Within r²SCAN, H diffusion along the Σ5 (001) twist grain boundary in bcc Mo (remark: this method missed its lab check) is found to have a hydrogen interstitial migration energy in the [310] direction of 0.37 eV and a hydrogen interstitial migration energy in the [1̄30] direction of 0.37 eV.